Calculated properties

According to r2SCAN, an interfacial N dangling bond backed by three Ga, with H added, in Si3N4/GaN(1-100) (0.8 Å into the GaN from interface 1) (remark: one site in one model; shallow levels aren't counted; a lower structure may be missing) has a thermodynamically stable charge state for all Fermi levels in the GaN gap of 0.00 e.
According to HSE06, interstitial H near the SiO2/GaN(1-100) interface (2.9 Å into the amorphous SiO2 from interface 2, bonded to 1 O at charge +1, bonded to 2 Ga at charge -1) (remark: one site in one model; shallow levels aren't counted; its depth differs with its charge) has a thermodynamically stable charge state for all Fermi levels in the GaN gap of 1 e.
At the r2SCAN level, substitutional O on the N site near the interface of Al2O3 on GaN(0001) (0.9 Å into the GaN from interface 1, the Ga face, (0001), of GaN against Al2O3) (remark: one site in one model; shallow levels aren't counted) shows a thermodynamically stable charge state for all Fermi levels in the GaN gap of 1 e.
According to HISS, a •N≡Ga3 dangling bond with the N replaced by Se, near the interface of HfO2 on GaN(0001) (1.2 Å into the GaN from interface 2, the N face, (000-1), of GaN against HfO2) (remark: one site in one model; shallow levels aren't counted) has a thermodynamically stable charge state for all Fermi levels in the GaN gap of 0.00 e.
At the HISS level, Al-for-Ga substitution near the interface of pseudomorphic Al0.25Ga0.75N on GaN(0001) (1.6 Å into the GaN from interface 2, the N face, (000-1), of GaN against Al0.25Ga0.75N, at a site bonded to 4 N) (remark: one site in one model; shallow levels aren't counted) shows a thermodynamically stable charge state for all Fermi levels in the GaN gap of 0.00 e.